r2SCAN on HSE06 geometries run on wurtzite GaN [P63mc], Ca on Ga's site next to Cd on Ga's site, charge +1, spin 3/2, about C1 symmetry, nucleus: Ca with 4 N at 2.19 to 2.26 Å, part of the defect, 2.26 Å from the atom with the most spin (remark: a state with opposed spins is lower; the ground state is unsure) finished: calcium-43 NQCC = -2.13 MHz, local spin population from Voronoi analysis = 0.060 electrons
HSE06 hybrid DFT run on β-gallia [C2/m, no. 12], Ca at the Ga position (CaGa), charge +1, spin 1, on the Ga site with 6 O at a mean 2.00 Å, about C1 symmetry, nucleus: Ca with 6 O at 2.16 to 2.31 Å, part of the defect, 2.31 Å from the atom with the most spin finished: calcium-43 NQCC = -3.35 MHz, η_Q = 0.67, local spin population from Voronoi analysis = -0.002 electrons, s-orbital spin population in the atom's PAW sphere = -0.002 electrons, d-orbital spin population in the atom's PAW sphere = -0.003 electrons
HSE06 hybrid DFT run on α-aluminium oxide [R3̄c, no. 167], defect pair of Ca at the Al position and an interstitial H atom (Ca_Al–Hᵢ), charge +1, spin 1/2, about C1 symmetry, nucleus: Ca with 7 O at 2.08 to 2.89 Å and 1 H at 2.15 Å, part of the defect, 3.99 Å from the atom with the most spin finished: calcium-43 NQCC = -5.67 MHz, η_Q = 0.11, local spin population from Voronoi analysis = 0.016 electrons, s-orbital spin population in the atom's PAW sphere = 0.004 electrons, l = 1 component of the spin population in the atom's PAW sphere = 0.005 electrons, d-orbital spin population in the atom's PAW sphere = 0.011 electrons
r2SCAN on HSE06 geometries run on cubic Y2O3 [Ia-3], Ca on Y's site next to interstitial H, charge -1, spin 1/2, on the Y site with 6 O at a mean 2.28 Å, about C1 symmetry, nucleus: Ca with 6 O at 2.36 to 2.38 Å, part of the defect, 4.15 Å from the atom with the most spin (remark: this charge is never the stable one) finished: calcium-43 NQCC = -3.74 MHz, local spin population from Voronoi analysis = 0.004 electrons